1. C2H3CuN4 [P21/c]: r²SCAN+rVV10 shifted to the HSE06 gap refractive index extrapolated to infinite wavelength 1.87, ε∞ 3.48, RI at 589 nm 1.91, optical birefringence (λ → ∞) 0.272, double refraction for 589 nm light 0.293, Abbe number 26
2. Ir1 Ni2 Zn8 [Cmmm]: r2SCAN meta-GGA average partial charge on nickel by Bader partitioning -0.42 e, average partial charge on iridium by Bader partitioning -1.22 e, average partial charge on zinc by Bader partitioning 0.26 e
3. Ga3 Mn3 V2 [Immm]: r2SCAN meta-GGA L* 78, CIELAB red-green coordinate a* -1, CIELAB b* 0.00, CIELAB chroma C* 1
4. Al3 Ca2 Pd1 [P63/mmc]: r2SCAN meta-GGA minimum Pd–Al interatomic distance 2.73 Å, minimum Ca–Al interatomic distance 3.20 Å